Q: What does r2SCAN give for monoclinic YLaSe₂S (P2₁/m)?
A: The density is 5.15 g cm⁻³, the E_hull (compound itself excluded from the hull) is -4 meV atom⁻¹ and the cohesive energy is 5.57 eV per atom.

Q: What does r2SCAN give for BeAlBO4 (R3)?
A: The density is 3.07 g cm⁻³ and the cohesive energy is 6.49 eV per atom.

Task: estimate the r²SCAN+rVV10 result for monoclinic Sn₁₇NiOSe₃₅ (Cm).
Answer: density 5.81 g cm⁻³, E_hull (compound itself excluded from the hull) 41 meV atom⁻¹ and cohesive energy 3.42 eV per atom

Task: estimate the r2SCAN result for rhombohedral NiGe₂Te₂Se₂ (R-3m).
Answer: density 6.11 g cm⁻³, cohesive energy 3.34 eV per atom and electronic density of states at the Fermi level N(E_F) 0.398 per eV per atom

Task: estimate the r²SCAN+rVV10 result for tetragonal PaTh₂SbO₅ (P4/nmm).
Answer: density 10.16 g cm⁻³, cohesive energy 7.59 eV per atom and electronic density of states at the Fermi level N(E_F) 0.25 per eV per atom

Task: estimate the r2SCAN result for tetragonal In₄Ir₄Sc (I-4m2).
Answer: density 12.94 g cm⁻³, E_hull (compound itself excluded from the hull) 14 meV atom⁻¹, cohesive energy 5.14 eV per atom and electronic density of states at the Fermi level N(E_F) 0.24 per eV per atom

Q: What does LDA give for tetragonal caesium tetrachlorocadmate (I4/mmm)?
A: The density is 4.01 g cm⁻³.

Task: estimate the r2SCAN result for hexagonal BeSrSi (P6₃/mmc).
Answer: density 3.19 g cm⁻³, E_hull (compound itself excluded from the hull) 43 meV atom⁻¹, cohesive energy 3.75 eV per atom and electronic density of states at the Fermi level N(E_F) 0.22 per eV per atom

Q: What does r2SCAN give for orthorhombic GaCsH₂ (Pnma)?
A: The density is 3.81 g cm⁻³, the E_hull (compound itself excluded from the hull) is -34 meV atom⁻¹ and the cohesive energy is 2.37 eV per atom.

Task: estimate the r2SCAN result for rhombohedral Ni₃Sr₃Li₂P₂ (R-3m).
Answer: density 4.21 g cm⁻³, E_hull (compound itself excluded from the hull) 55 meV atom⁻¹, cohesive energy 3.58 eV per atom and electronic density of states at the Fermi level N(E_F) 0.45 per eV per atom

Q: What does PBE give for K4NaAlO4 (I-4)?
A: The density is 2.43 g cm⁻³, the E_hull (compound itself excluded from the hull) is 48 meV atom⁻¹ and the cohesive energy is 3.70 eV per atom.

Task: estimate the r2SCAN result for orthorhombic MoNbCuS₄ (Pmm2).
Answer: density 4.67 g cm⁻³ and cohesive energy 4.89 eV per atom

Task: estimate the r2SCAN result for Ca3Cu2Si2 (R-3m).
Answer: density 2.96 g cm⁻³, E_hull (compound itself excluded from the hull) 6 meV atom⁻¹, cohesive energy 3.76 eV per atom and electronic density of states at the Fermi level N(E_F) 0.53 per eV per atom

Task: estimate the r2SCAN result for ThGe2 (Cmcm).
Answer: density 8.86 g cm⁻³, E_hull (compound itself excluded from the hull) 23 meV atom⁻¹, cohesive energy 5.22 eV per atom and electronic density of states at the Fermi level N(E_F) 0.33 per eV per atom
Experimentally, it has a density of 8.64 g/cm³ (ZrSi2 type, pycnometry).

Task: estimate the r2SCAN result for SrPuN2 (R-3m).
Answer: density 9.04 g cm⁻³, E_hull (compound itself excluded from the hull) -132 meV atom⁻¹ and cohesive energy 4.98 eV per atom

Task: estimate the r2SCAN result for K3Na2AlO4 (P1).
Answer: density 2.60 g cm⁻³, E_hull (compound itself excluded from the hull) 19 meV atom⁻¹ and cohesive energy 3.88 eV per atom